ordered Hf0.5Zr0.5O2 (space group No. 7), scandium–yttrium defect pair (Sc_{Hf}–Y_{Zr}), polar orthorhombic phase, Hf and Zr in alternate (001) planes, charge -1, spin 1/2, about C1 symmetry, nucleus: O with 2 Hf at 2.04 to 2.24 Å and 1 Zr at 2.18 Å, 2.45 Å from the atom with the most spin / HSE06 (remark: this charge is never the stable one) / ¹⁷O HFC principal value Aii (lowest in magnitude): -1.14 MHz / ¹⁷O A-tensor eigenvalue of intermediate magnitude: -1.61 MHz / ¹⁷O principal hyperfine coupling constant (largest in magnitude): -79.7 MHz / core-polarization contribution to the ¹⁷O isotropic hyperfine coupling constant: 22.3 MHz
alpha-quartz SiO2 (space group P3221), Ge on Si's site next to interstitial Li, charge 0, spin 1/2, about C1 symmetry, nucleus: O with 1 Si at 1.60 Å and 1 Ge at 1.81 Å, 1.81 Å from the atom with the most spin / HSE06 (remark: this charge is never the stable one) / ¹⁷O HFC principal value Aii (lowest in magnitude): -94.0 MHz / ¹⁷O A-tensor eigenvalue of intermediate magnitude: -94.9 MHz / ¹⁷O principal hyperfine coupling constant (largest in magnitude): -178 MHz / core-polarization contribution to the ¹⁷O isotropic hyperfine coupling constant: 21.5 MHz
m-hafnium oxide, carbon–calcium defect pair (C_{O}–Ca_{Hf}), charge -1, spin 1/2, on the O site with 3 Hf at a mean 2.08 Å, about C1 symmetry, nucleus: O with 4 Hf at 2.11 to 2.23 Å, 2.69 Å from the atom with the most spin / HSE06 / ¹⁷O HFC principal value Aii (lowest in magnitude): -3.99 MHz / ¹⁷O A-tensor eigenvalue of intermediate magnitude: -4.12 MHz / ¹⁷O principal hyperfine coupling constant (largest in magnitude): -9.90 MHz / core-polarization contribution to the ¹⁷O isotropic hyperfine coupling constant: 1.30 MHz
A-type lanthanum oxide, nickel replacing lanthanum, charge +1, spin 2, about Cs symmetry, nucleus: O with 1 Ni at 1.86 Å and 3 La at 2.52 to 2.67 Å, 1.86 Å from the atom with the most spin, mean of 2 alike / HSE06 (remark: a lower, rearranged state exists) / ¹⁷O HFC principal value Aii (lowest in magnitude): -5.47 MHz / ¹⁷O A-tensor eigenvalue of intermediate magnitude: -14.0 MHz / ¹⁷O principal hyperfine coupling constant (largest in magnitude): -20.6 MHz / core-polarization contribution to the ¹⁷O isotropic hyperfine coupling constant: 9.83 MHz
rutile germanium dioxide (space group No. 136), molybdenum replacing germanium, charge +1, spin 1/2, about D2h symmetry, nucleus: O with 3 Ge at 1.85 to 1.92 Å, 4.5 Å from the atom with the most spin, mean of 4 alike / HSE06 / ¹⁷O HFC principal value Aii (lowest in magnitude): -0.19 MHz / ¹⁷O A-tensor eigenvalue of intermediate magnitude: -0.20 MHz / ¹⁷O principal hyperfine coupling constant (largest in magnitude): -1.39 MHz / core-polarization contribution to the ¹⁷O isotropic hyperfine coupling constant: 0.21 MHz
cubic Y2O3 (space group Ia-3), Cl on O's site, charge 0, spin 1/2, about C1 symmetry, nucleus: O with 4 Y at 2.22 to 2.30 Å, 4.24 Å from the atom with the most spin / HSE06 / ¹⁷O HFC principal value Aii (lowest in magnitude): -8.76 MHz / ¹⁷O A-tensor eigenvalue of intermediate magnitude: -8.88 MHz / ¹⁷O principal hyperfine coupling constant (largest in magnitude): -15.2 MHz / core-polarization contribution to the ¹⁷O isotropic hyperfine coupling constant: 1.32 MHz
alpha-Al2O3 (space group R-3c), C on O's site next to Ca on Al's site, charge -1, spin 1, about C1 symmetry, nucleus: O with 3 Al at 1.81 to 1.98 Å and 1 Ca at 2.27 Å, 2.71 Å from the atom with the most spin / HSE06 / ¹⁷O HFC principal value Aii (lowest in magnitude): -8.32 MHz / ¹⁷O A-tensor eigenvalue of intermediate magnitude: -8.35 MHz / ¹⁷O principal hyperfine coupling constant (largest in magnitude): -21.1 MHz / core-polarization contribution to the ¹⁷O isotropic hyperfine coupling constant: 3.07 MHz
monoclinic ZrO2 (space group P21/c), Ge on Zr's site next to interstitial O, charge +1, spin 1/2, about C1 symmetry, nucleus: O with 1 O at 1.32 Å and 2 Zr at 2.21 to 2.84 Å, part of the defect and with the most spin / HSE06 / ¹⁷O HFC principal value Aii (lowest in magnitude): 41.1 MHz / ¹⁷O A-tensor eigenvalue of intermediate magnitude: 45.7 MHz / ¹⁷O principal hyperfine coupling constant (largest in magnitude): -204 MHz / core-polarization contribution to the ¹⁷O isotropic hyperfine coupling constant: 67.9 MHz
HfSiO4 (space group I41/amd), Co on Hf's site, charge -3, spin 1, about C2v symmetry, nucleus: O with 1 Si at 1.60 Å, 1 Hf at 2.00 Å and 1 Co at 2.25 Å, 2.25 Å from the atom with the most spin, mean of 2 alike / HSE06 / ¹⁷O HFC principal value Aii (lowest in magnitude): -7.82 MHz / ¹⁷O A-tensor eigenvalue of intermediate magnitude: -7.97 MHz / ¹⁷O principal hyperfine coupling constant (largest in magnitude): -14.2 MHz / core-polarization contribution to the ¹⁷O isotropic hyperfine coupling constant: 0.74 MHz
rock salt magnesium oxide, boron–fluorine defect pair (B_{Mg}–F_{O}), charge +1, spin 1/2, about Cs symmetry, nucleus: O with 1 B at 1.53 Å and 5 Mg at 2.09 to 2.40 Å, 1.53 Å from the atom with the most spin, mean of 2 alike / HSE06 / ¹⁷O HFC principal value Aii (lowest in magnitude): -62.5 MHz / ¹⁷O A-tensor eigenvalue of intermediate magnitude: -63.0 MHz / ¹⁷O principal hyperfine coupling constant (largest in magnitude): -84.8 MHz / core-polarization contribution to the ¹⁷O isotropic hyperfine coupling constant: 3.89 MHz
β-gallium oxide (space group No. 12), magnesium–sulfur defect pair (Mg_{Ga}–S_{O}), charge 0, spin 1/2, on the O site with 3 Ga at a mean 1.91 Å and the Ga site with 6 O at a mean 2.00 Å, about C1 symmetry, nucleus: O with 3 Ga at 1.88 to 2.04 Å, 2.49 Å from the atom with the most spin / HSE06 (remark: this charge is never the stable one) / ¹⁷O HFC principal value Aii (lowest in magnitude): -46.3 MHz / ¹⁷O A-tensor eigenvalue of intermediate magnitude: -47.4 MHz / ¹⁷O principal hyperfine coupling constant (largest in magnitude): -176 MHz / core-polarization contribution to the ¹⁷O isotropic hyperfine coupling constant: 36.6 MHz
zircon (ZrSiO4), yttrium–vacancy defect pair (Y_{Zr}–V_{O}), charge 0, spin 1/2, about Cs symmetry, nucleus: O with 1 Si at 1.61 Å and 2 Zr at 2.23 to 2.25 Å, 1.61 Å from the atom with the most spin / HSE06 (remark: this charge is never the stable one) / ¹⁷O HFC principal value Aii (lowest in magnitude): -39.6 MHz / ¹⁷O A-tensor eigenvalue of intermediate magnitude: -41.0 MHz / ¹⁷O principal hyperfine coupling constant (largest in magnitude): -82.5 MHz / core-polarization contribution to the ¹⁷O isotropic hyperfine coupling constant: 10.3 MHz